DFT results

At the PBEsol level, the (100) surface of IrCoGeSi (space group No. 4) (t$_{film}$ = 13.9 Å) shows a density of states within about 0.2 eV of the Fermi level of 0.696 states/eV per atom.
According to LDA, PtNiGeSi (space group No. 11) has a density of states within about 0.2 eV of the Fermi level of 0.353 states/eV per atom.
At the PBE level, the (100) surface of Zr2Si (space group I4/mcm) (9.8 Å film) shows a density of states within about 0.2 eV of the Fermi level of 0.788 states/eV per atom.
According to optB86b-vdW, a slab model of the (111) surface of Au$_3$Cu (~9 Å thick, outermost Au replaced by Ni) (remark: doubtful) has a density of states within about 0.2 eV of the Fermi level of 1.172 states/eV per atom.
At the PBE level, the (100) surface of NbTiO4 (space group I-4m2) (7.9 Å film) (remark: doubtful) shows a density of states within about 0.2 eV of the Fermi level of 0.273 states/eV per atom.
At the r2SCAN level, the (11$\bar{2}$0) surface of PtCoO$_2$ (space group No. 166) (t$_{film}$ = 5.6 Å) shows a density of states within about 0.2 eV of the Fermi level of 0.418 states/eV per atom.
At the PBEsol level, the (110) surface of HfTiC2 (space group P4/mmm) (6.7 Å film) shows a density of states within about 0.2 eV of the Fermi level of 0.242 states/eV per atom.
At the PBEsol level, the (111) surface of Pd (space group Fm-3m) (13.4 Å film) shows a density of states within about 0.2 eV of the Fermi level of 2.196 states/eV per atom.
At the r2SCAN level, the (100) surface of ZrTiSi$_2$ (space group No. 31) (t$_{film}$ = 3.7 Å) shows a density of states within about 0.2 eV of the Fermi level of 0.596 states/eV per atom.
According to PBEsol, the (110) surface of tetragonal tungsten silicide (t$_{film}$ = 11.4 Å) has a density of states within about 0.2 eV of the Fermi level of 0.473 states/eV per atom.
According to PBE, the (110) surface of LiMgPdHg (space group No. 216) (t$_{film}$ = 6.9 Å) has a density of states within about 0.2 eV of the Fermi level of 0.503 states/eV per atom.
According to PBE, the (100) surface of YNi$_2$B$_2$C (yttrium nickel borocarbide) (space group No. 139) (t$_{film}$ = 7.0 Å) has a density of states within about 0.2 eV of the Fermi level of 0.480 states/eV per atom.